DFT results

crystal & symmetry & case & functional & remark & result & experiment \\
\hline
(11$\bar{2}$0)-oriented rhombohedral hafnium indium nitride Hf$_{6}$InN surface & #148 & 8.4 Å film & r2SCAN meta-GGA & - & mean distance to the nearest neighbour 2.284 Å; distance between the film's outermost nuclei 7.408 Å; shortest distance between two atoms 2.072 Å & - \\
trigonal barium zirconium palladium antimonide BaZrPd$_{2}$Sb$_{2}$ & #164 & - & DFT (PBEsol) & - & bulk modulus 75 GPa & - \\
tetragonal La-Zr-Ga compound LaZr$_{2}$Ga$_{2}$ & #139 & neutral Ga$_{\mathrm{Zr}}$ defect, 25-atom cell, from the pure elements & r2SCAN meta-GGA & - & formation energy -0.6 eV & - \\
rhombohedral Sc-Rh-Zn-Ga compound Sc$_{4}$RhZnGa$_{2}$ & #166 & neutral Ga$_{\mathrm{Zn}}$ defect, 32-atom cell & HSE03 & - & density of states within about 0.4 eV of the Fermi level 0.406 states/eV per atom & - \\
HfMoO4 & Cmmm & neutral O vacancy (next to 1 Hf and 2 Mo), 24-atom cell & HSE06 hybrid DFT & - & net spin moment of the cell 8 μB; largest spin moment on one atom 1.258 μB & - \\
anatase (titanium dioxide) & - & (101) surface plane, 7.0 Å film & HSE12s & - & calculated smallest direct gap 5.307 eV & bulk TiO2 (anatase, I41/amd): smallest direct gap 3.5 eV \\
monoclinic Bi$_{2}$GaSiSn$_{2}$ & #6 & - & HSE06 hybrid DFT & - & volume 26 Å³ per atom & - \\
monoclinic Cd$_{3}$S$_{5}$Se$_{3}$Zn$_{5}$ & #8 & neutral V$_{\mathrm{Zn}}$ defect (site 4 of 5), 32-atom cell, from the pure elements & r2SCAN meta-GGA & - & formation energy 4.3 eV & - \\
CsMgBr3 & P63/mmc & (10-10) surface, 13.1 Å film & HISS & - & electron affinity 1.1 eV & - \\
monoclinic vanadium telluride V$_{2}$Te$_{3}$ & #12 & - & rVV10 & - & lowest optical phonon at the zone centre (negative if imaginary) 45.93 cm⁻¹ & - \\
triclinic Ca-Au-Cu compound CaAu$_{10}$Cu$_{2}$ & #2 & neutral V$_{\mathrm{Au}}$ defect (12-fold site), 26-atom cell & r2SCAN meta-GGA & - & density of states within about 0.4 eV of the Fermi level 0.270 states/eV per atom & - \\
(10$\bar{1}$0)-oriented hexagonal Lu-Au-In compound LuAuIn surface & #189 & 13.3 Å film & PET-OMat-S (machine-learned potential) & - & surface energy 1.1 J/m² & - \\
(100)-oriented orthorhombic francium copper oxide FrCuO$_{2}$ surface & #63 & 5.5 Å film & DFT (PBEsol) & - & surface energy 0.1 J/m² & - \\
(010)-oriented monoclinic Pb$_{5}$SSe$_{2}$Te$_{2}$ surface & #12 & 8.8 Å film & HSE06 hybrid DFT & - & electron affinity 3.4 eV & - \\
La3Ru2Zn9 & C2/m & Sr substituting for La (17-fold site), 1 in 6 & DFT (PBEsol) & - & substitution energy 1.0 eV & - \\
tetragonal Ta-V-Mo compound Ta$_{9}$VMo$_{6}$ & #99 & middle pair & HSE06 hybrid DFT & doubtful: it includes the strain energy of another functional's geometry & interaction energy of the pair (negative for attraction) -0.028 eV & - \\
triclinic Ag$_{2}$BaS$_{2}$SeSnTe & #1 & - & DFT (PBEsol) & - & mean distance from Te to its 2 nearest neighbours 2.720 Å & - \\
trigonal Mo$_{3}$S$_{7}$TaTe & #156 & neutral V$_{\mathrm{S}}$ defect (site 1 of 7), 36-atom cell & r2SCAN+SOC & - & density of states within about 0.4 eV of the Fermi level 0.127 states/eV per atom & - \\
tetragonal Ta-Rh-Zn compound TaRh$_{2}$Zn & #139 & - & PET-MAD-S 1.6 (machine-learned potential) & - & lowest optical phonon at the zone centre (negative if imaginary) 144.0 cm⁻¹ & - \\
K2NiO2 & I4/mmm & - & r2SCAN+rVV10 & - & largest spin moment on one atom 1.325 μB & - \\
(100)-oriented tetragonal manganese nickel phosphide MnNiP surface & #129 & 8.4 Å film & r2SCAN meta-GGA & - & net magnetic moment 1.2 μB per atom & - \\
Hf2ZnC & R-3m & - & PET-MAD-S 1.6 (machine-learned potential) & - & elastic constant C44 79.68 GPa; Poisson's ratio (Hill average) 0.201; longitudinal speed of sound in a polycrystal 4.602 km/s; transverse speed of sound in a polycrystal 2.816 km/s; elastic Debye temperature 367.1 K & - \\
MAX-phase niobium gallium carbide & - & Pb$_{\mathrm{Ga}}$ defect, 1 in 8 & r2SCAN+rVV10 & - & density of states within about 0.4 eV of the Fermi level 0.401 states/eV per atom & - \\
RuIr3Si2 & Pmc21 & - & r2SCAN+SOC & doubtful: it includes the strain energy of another functional's geometry & formation energy -0.5 eV per atom & - \\
(110)-oriented monoclinic calcium nickel oxide Ca$_{2}$Ni$_{3}$O$_{8}$ surface & #12 & 10.0 Å film & HSEsol & - & ionization potential 6.5 eV & - \\
monoclinic tantalum niobium molybdenum arsenide TaNb$_{2}$MoAs$_{8}$ & #6 & - & DFT (PBEsol) & - & density of states within about 0.4 eV of the Fermi level 0.340 states/eV per atom; energy of mixing from TaNbAs4 and NbMoAs4 in the P2/m structure 7.217 meV/atom & - \\
tetragonal Ba-Mn-Pt-Sn compound Ba$_{2}$MnPt$_{3}$Sn$_{4}$ & #115 & neutral V$_{\mathrm{Sn}}$ defect (site 1 of 3), 30-atom cell & r2SCAN meta-GGA & - & mean outward shift of the defect site's first shell of neighbours 0.139 Å; largest shift of a host atom 0.149 Å & - \\
orthorhombic vanadium monoselenide & #63 & Cu$_{\mathrm{V}}$ defect, 1 in 16 & r2SCAN meta-GGA & - & lattice constant a 3.831 Å; lattice constant b 6.376 Å; lattice constant c 6.003 Å; mean distance from the doped site to its 6 nearest neighbours 2.639 Å; change in volume per atom -0.670 % & - \\
tetragonal Sc-Rh-Pd compound Sc$_{4}$RhPd$_{3}$ & #123 & Ni$_{\mathrm{Pd}}$ defect (next to 6 Pd and 8 Sc), 1 in 12 & HSE06 hybrid DFT & - & density of states within about 0.4 eV of the Fermi level 0.483 states/eV per atom & - \\
(11$\bar{2}$0)-oriented rhombohedral Mg$_{2}$S$_{3}$Te$_{2}$Zn$_{3}$ surface & #160 & 6.1 Å film & HSEsol & - & ionization potential 6.2 eV & - \\
PtBi2 & Pnnm & (110) surface, 8.6 Å film & HSE06 hybrid DFT & doubtful & density of states within about 0.2 eV of the Fermi level 0.355 states/eV per atom & - \\
(010)-oriented triclinic Mg$_{2}$Pb$_{2}$Se$_{3}$Te surface & #1 & 10.4 Å film & HSE06 hybrid DFT & doubtful: the cell's symmetry or starting geometry may have kept it from a lower structure & ionization potential 5.2 eV & - \\